Calculated properties

r2SCAN predicts that Sn2S3Se (Imm2) (+1.2% uniaxial strain along [100]) (remark: doubtful) has a directionally averaged hole effective mass (harmonic mean) of 0.756 m_0.

PBE predicts that rhombohedral InY2ScO6 (R3) (remark: doubtful) has a directionally averaged hole effective mass (harmonic mean) of 2.811 m_0.

LDA predicts that trigonal ordered Ga0.5Al0.5N (P3m1) (+1.5% biaxial strain parallel to (11-20)) has a directionally averaged hole effective mass (harmonic mean) of 0.597 m_0, a strain-induced change in total energy of 6.253 meV atom⁻¹ and an average in-plane stress (tensile positive) of 6.167 GPa.

PBE+D3(BJ) predicts that Al4PAs3 (I-42m) has a directionally averaged hole effective mass (harmonic mean) of 0.269 m_0.